Simulation summary

With HSEsol, we obtain for Hg2PbSnS4 [#65] a calculated band gap E_g of 0.0 eV.
With mBJ, we obtain for Zn2SiGeN4 [#7] (biaxial ε_∥ = +2%, (001) plane) a directionally averaged hole effective mass (harmonic mean) of 1.253 m₀.